First-principles data

Compound, Symmetry, System, Theory, Remark, Magnetization M [μ_B/atom], expt.
PbMoF6, No. 149, +3% uniaxial strain along [0001], PBEsol, -, 0.2, -
UCuC2, No. 129, -, PBEsol+SOC, -, 0.2, -
Ru11Si5, No. 221, -, PBEsol, -, 0.2, -
Rb3OsS4, No. 139, -, TASK, -, 0.1, -
GdYO4, No. 8, on the lattice of LuYO4, r²SCAN, -, 1.2, -
FeBiO4, No. 88, at 1.5 GPa, HSE06, "doubtful: the run may have ended in a false, metastable or unconverged electronic or spin state", 0.5, -
MnMo, No. 129, -, r²SCAN, not the ground state; doubtful, 1.0, -
RuCoNiCu2Al5, Amm2, -, rev-vdW-DF2, -, 0.0, -
HfVCoSi2, No. 119, -, PBEsol, -, 0.5, -
Cr2InC, P63/mmc, on the lattice of V2InC, PBEsol, -, 0.4, -
LaNiO2, No. 123, at 5 GPa, HSE06, -, 0.2, -
BiFeO3, No. 99, +2.4% uniaxial strain along [110], B3PW91, -, 0.0, "BiFeO3 (perovskite): saturation moment per atom = 0.01 μB (in a saturating field, 5 K, weak ferromagnetism of canted antiferromagnet, epitaxial film, SQUID magnetometry)"
FePdS2, No. 187, on the lattice of VPdS2, OFR2, -, 0.5, -
Re3S3SeTe2, No. 8, -, sX-LDA, doubtful, 0.1, -
Mn3PdNi4, Pmm2, -, PBEsol, not the ground state; doubtful, 0.4, -
FeNiSi, P63/mmc, -, HSE06, -, 1.0, -